First-principles data

## double perovskite Ba₂MgMoO₆, at 300 K
r2SCAN results
50% thermal conductivity accumulation frequency: 60 cm-1
90% thermal conductivity accumulation frequency: 239 cm-1

## MgPtO3 [R3c]
r²SCAN + SOC results
remark: The undoped crystal's own electrons and holes change the coefficient by 10 μV/K or more up to 10¹⁸ per cm³ at 900 K, and the second set's often at heavier doping and lower temperature too. Those values hang on the gap, and on giving electrons and holes the same relaxation time. r2SCAN usually makes a gap too narrow. HSE06 gives these bands a gap of 2.71 eV
undoped electrical conductivity over relaxation time along the a axis at 900 K: 0.0023 ×10¹⁸ per Ω m s
relaxation-time-normalized electrical conductivity of the undoped crystal parallel to the c axis at 900 K: 0.0020 ×10¹⁸ per Ω m s

## Ba₂CdB₆O₁₂ [R3̄, no. 148]
r2SCAN results
avg. on-site spring constant k of Ba: 92 N/m
avg. on-site spring constant k of Cd: 138 N/m
avg. on-site spring constant k of B: 651 N/m
avg. on-site spring constant k of O: 390 N/m

## Rb₂HgO₂ [I4/mmm, no. 139]
r2SCAN results
specific heat cv at 298 K: 0.280 kJ/(kg K)

## Mg₃In₂S₆ [R3, no. 146], hole-type charge carriers
HSE06 + SOC results
thermopower at 600 K for a doping level of 1e+18 cm⁻³: 693 μV/K
thermopower at 600 K for a doping level of 1e+19 cm⁻³: 495 μV/K
thermopower at 600 K for a doping level of 1e+20 cm⁻³: 299 μV/K
thermopower at 600 K for a doping level of 1e+21 cm⁻³: 116 μV/K

## pyrite-type SiP2 [Pa-3]
r2SCAN results
temperature coefficient of resistivity at 300 K: 0.44 % per K
ρ(77 K): 1.4 micro-ohm cm
ρ_wire (8 nm, 300 K, best of three axes): 61 micro-ohm cm
current-weighted electron mean free path at 300 K: 19 nm
τ_Drude (300 K): 29 fs
κel at 300 K from the Wiedemann–Franz relation: 34 W m-1 K-1

## BaZnB₂O₅ [C2, no. 5]
r2SCAN results
formation enthalpy: -2.6 eV/atom

## Ga2TeSe4 [I4/m]
r²SCAN + SOC results
thermopower S (undoped, a direction, 900 K): -540 μV/K
thermoelectric power of the undoped crystal parallel to the c axis at 900 K: -192 μV/K